| Crystal | Symmetry | Case | Method | Remark | Result |
|---|---|---|---|---|---|
| gas-phase dissociative electron attachment e⁻ + HfCl4(NMe3) → HfCl3(NMe3)⁻ + Cl | - | - | ωB97M-V//ωB97X-D3(BJ) | not checked against measurements | thermochemical onset at 0 K 4.53 eV |
| alpha-aluminium oxide | - | diffusion of O-site F via O vacancies, path: the lowest for long-range travel, charge +3 | HSE | the pair may not be bound; not checked against measurements | diffusion barrier 1.52 eV |
| α-quartz SiO2 | P3221 | Pd on Si's site, net spin 0 μB at charge -2 and 1 μB at charge -3 | r²SCAN | a lower electronic state was found; an unsure charge correction; one charge would lose its carrier to a band; a lower state was found; from an extrapolated curve; such values missed their lab check | Franck–Condon relaxation energy in charge state -3 after a vertical transition from charge state -2 1.69 eV |
| a-InGaZnO4 | - | Ga atom (neighbours O at 1.81, 1.83, 1.89 and 1.89 Å; nearest metal In at 2.98 Å; 2.45 Å from the defect) at an O vacancy (charge +2; the missing O was bonded to 2 In and 1 Zn; nearest metals In at 2.2 Å, Ga at 2.4 Å, Zn at 2.7 Å, Ga at 3.0 Å and In at 3.0 Å) | r²SCAN ΔSCF | not checked against measurements; a learned potential made the glass; without the cell's charged background, about 0.2 eV higher per unit of positive charge | XPS chemical shift ΔEb of the Ga 2p level relative to its mean in the defect-free film -0.05 eV |
| clean molybdenum (110) surface | - | tricarbonyl(cycloheptatriene)molybdenum adsorbed on a full inhibitor layer of butanethiol (bound by BuSH → C4H9S* + ½ H2; 5.9 per nm²), less one molecule per cell,, 1.54 nm² cell | rev-vdW-DF2//r²SCAN+rVV10 | not checked against measurements | non-dissociative adsorption energy (negative if bound) -0.61 eV |
| carbon-bridged OSG (SiCOH) with bridging CH2:O = 1:3 (model Si32C16O48H32) | - | one CO molecule, at one cell's lowest site, centred 2.76 Å from the nearest atom of the undisturbed glass, closest contact O to H 2.49 Å | r²SCAN+rVV10 | not checked against measurements; the glass is a bond-switching model | solution energy E_sol (gas-phase reference, negative = bound) -0.30 eV; zero-point energy correction to the solution energy 0.03 eV |
| Si(100) (2×1) reconstructed surface with every dimer atom capped by one Cl | - | SiH3Cl adsorbed, 1.18 nm² cell | r²SCAN+rVV10 | not checked against measurements | non-dissociative adsorption energy (negative if bound) -0.20 eV |
| H-covered Si(001)-2×1 | - | reaction Si3H8(g) + H* → SiH3* + Si2H6(g) (exchange with a surface group; the molecule's Si atom gives one of its own H atoms to the leaving group, and takes the surface's) at a surface Ge atom next to Si, 2.36 nm² cell | HSE06-D3(BJ)//r²SCAN+rVV10 | not checked against measurements | E_ads before reaction (negative = bound) -0.63 eV; ΔE_rxn from the separated reactants to the separated products -0.43 eV; E_rxn with the gaseous product still adsorbed, relative to the separated reactants -0.92 eV; E_des of the gaseous product 0.49 eV |
| adsorbate-free Ru(0001) | - | C atom (in C3NiO3; bonded to O and Ni, and to Ru of the surface; one of 2 alike) of the adsorbed product of the step Ni(CO)4 → Ni(CO)3* + CO*, coverage 0.99 per nm² | r²SCAN on r²SCAN+rVV10 geometries | the product may have lower forms | C Bader charge (ground state) 0.79 e; final-state Bader charge of C, including the core-hole charge 0.12 e; increase in the adsorbate's Bader electron population with the core hole (an overestimate of the charge transfer) 1.07 |
| BaZn2Si2 | I4/mmm | r2SCAN structure | LAK | - | a-axis ρ₀λ figure of merit in the constant-mean-free-path approximation 27.7 ×10⁻¹⁶ Ω m²; (ρ₀λ)_c, constant mean free path 41.2 ×10⁻¹⁶ Ω m²; resistivity scaling figure of merit ρλ (constant-λ approximation, from orientation-averaged σ) 31.1 ×10⁻¹⁶ Ω m² |
| (Si_Ga + H) near the a-SiO2/a-InGaZnO4 interface (model 2) | - | 4.2 Å into the amorphous InGaZnO4 from interface 1 | HISS | one site in one model; not checked against measurements | H binding energy with EF at the valence band edge of a-InGaZnO4 (free-atom reference, positive = bound) 5.64 eV; Eb(H) at EF = midgap of a-InGaZnO4 (vs. free H atom, Eb > 0 means bound) 3.86 eV; H binding energy with EF at the conduction band edge of a-InGaZnO4 (free-atom reference, positive = bound) 2.08 eV |
| clean copper (111) surface | - | HfCl4 adsorbed on a full inhibitor layer of 1,3-dimethylimidazol-2-ylidene (bound by IMe → C5H7N2* + ½ H2; 3.4 per nm²), less one molecule per cell,, 1.48 nm² cell, gas at 10 Pa | transition-state theory on optB88-vdW//r²SCAN+rVV10 | not checked against measurements; with estimated vibrations | base-10 logarithm of the equilibrium fractional coverage of the intact adsorbate at 250 °C, without reactions -5.0 |
| a 4-atom Ir cluster on monolayer h-BN | - | unreacted with the surface | GGA-PBEsol | the same calculation in r2SCAN+rVV10 missed its lab check; the flat form may be barely stable, or a saddle; the flat form isn't level | energy of the heaped or upright form less the flat-lying form -1.20 eV |
| 2nd Si-N hydrolysis intermediate (Si nitride model cluster: Si(OH)3-NH2, assisting species: H3PO4, solvent: water) | - | 3 further explicit waters, etchant at 1 mol/L, associative path; at this point: adduct | B3LYP-D4/C-PCM | - | Si–N(leaving group) distance 1.984 Å |
| barium-doped Hf0.5Zr0.5O2 in the polar Pca2_1 phase, Ba on 6.25% of cation sites with compensating V_O on 3.12% of O sites | - | (001) film at -2% biaxial strain, one quasi-random Hf15Zr15Ba2O62 cell, single domain, axis 1 the long one and 3 along the polarization as counted from fluorite | LDA | not checked against measurements; functionals disagree widely | clamped-film piezoelectric coefficient d33,f along the film normal -3.91 pm/V |
| H interstitial close to the Si(110)/SiO2 interface | - | 3.4 Å into the Si from interface 2, bonded to 2 Si at charge +1, bonded to 1 Si at charge -1 | TASK | one site in one model; a metastable level in HSE06; its depth differs with its charge; the same calculation in HSE06 missed its lab check | energy of the +1/0 charge transition level above the valence-band maximum of silicon 0.69 eV; energy of the 0/-1 charge transition level above the valence-band maximum of silicon 0.83 eV |